At the r²SCAN molecular dynamics level, the recoil ejection of MoF from the surface of monolayer of MoS2, then modified (S replaced by F: 8.6 per nm²) (kick along the outward normal to the group MoF as a whole with ligands that it shared with its neighbours, which has 3 Mo-S, 2 Mo-F and 2 F-Mo bonds to the surface and whose Mo lies 1.90 Å below the highest atom, 1.40 nm² cell at 0 K, one trajectory after a recoil of 10.65 eV) shows an angle of departure from the surface normal as the recoiling MoF2 comes clear of 21 degrees, a lateral kinetic energy of MoF2 as it clears the surface of 0.12 eV, a kinetic energy of MoF2 in its center-of-mass frame as it clears the surface of 0.51 eV, a substrate kinetic energy as MoF2 escapes from the surface of 1.28 eV and a maximum slab-atom displacement d_max as the MoF2 clears the surface of 0.79 angstrom.
At the r²SCAN molecular dynamics level, the recoil ejection of HfF5 from the surface of rearranged form of amorphous HfO2 with F, then modified (added HF: 1.7 per nm²) (10.25 eV outward normal kick, whole HfF5 moiety with shared ligands, anchored by 1 Hf-O and 4 F-Hf bonds, Hf 1.84 Å below the highest atom, 1.19 nm² cell, 0 K, 1 trajectory) (remark: may be off, as the trajectory didn't conserve energy well; a learned potential made the glass) shows an angle of departure from the surface normal as the recoiling HfF4 comes clear of 41 degrees, a lateral kinetic energy of HfF4 as it clears the surface of 0.40 eV, a kinetic energy of HfF4 in its center-of-mass frame as it clears the surface of 0.59 eV, a substrate kinetic energy as HfF4 escapes from the surface of 2.42 eV and a maximum slab-atom displacement d_max as the HfF4 clears the surface of 2.78 angstrom.
At the r²SCAN molecular dynamics level, the recoil ejection of WO2 from the surface of surface obtained by adding 4.7 O atoms per nm² to bare W(110) (WO2 with its shared ligands kicked outward normal to the surface, its W bonded to 10 surface W atoms and its O atoms making 4 bonds to surface W, W 1.15 Å under the uppermost atom, 0.85 nm², 0 K, one run at 14.04 eV recoil) shows a trajectory angle to the surface normal upon detachment of the tungsten of 51 degrees, a kinetic energy of W parallel to the surface at the moment of escape of 0.49 eV, a slab kinetic energy as the W atom clears the surface of 1.59 eV and a greatest atomic displacement in the substrate at the instant the recoiling W escapes of 0.88 angstrom.
According to r²SCAN molecular dynamics, the recoil ejection of SiF(OH) from the surface of reconstructed amorphous SiO2 with free OH, plus 0.7 HF per nm² (single trajectory, recoil energy 18.65 eV, whole SiF(OH) group kicked along the outward surface normal, 2 Si–O bonds to the surface, group's Si atom 1.39 Å below the topmost atom, 1.45 nm² cell, 0 K) (remark: a learned potential made the glass) has an angle of departure from the surface normal as the recoiling SiFO(OH) comes clear of 38 degrees, a lateral kinetic energy of SiFO(OH) as it clears the surface of 0.43 eV, a kinetic energy of SiFO(OH) in its center-of-mass frame as it clears the surface of 2.18 eV, a substrate kinetic energy as SiFO(OH) escapes from the surface of 1.95 eV and a maximum slab-atom displacement d_max as the SiFO(OH) clears the surface of 1.47 angstrom.